We ran GGA-PBEsol on a (001) film of W2Mo (~14 Å thick, outermost W replaced by Ru) and found that its DOS within ~0.2 eV of E_F is 0.744 states/eV per atom.
When a neutral As vacancy in Al2AsP (P-4m2) (32-atom cell) is calculated with revPBE, the net spin magnetization integrated over the cell is 0.926 Bohr magnetons and the largest on-site spin moment is 0.041 Bohr magnetons.
When a sheet of Ga6SeS5 is calculated with DFT-LDA, the enthalpy of mixing from the two-dimensional end members GaSe and GaS of the same structure type is 1.962 meV/atom.
When Si6CGe5 (P3m1, no. 156) is calculated with optB86b-vdW, the DOS within ~0.4 eV of E_F is 0.083 states/eV per atom.